Simulation summary

* NiPt5Ti [P4/mmm]: BEEF-vdW volume 16.1 Å³/atom
* Cu3Au-type Cu3Pt, pressurized to 3 GPa: GGA-PBEsol volume 12.2 Å³/atom
* Br6InNa2Sc [R3]: r2SCAN+SOC volume 31.7 Å³/atom
* BaB2ZrS3O3 [P1]: HISS volume 17.7 Å³/atom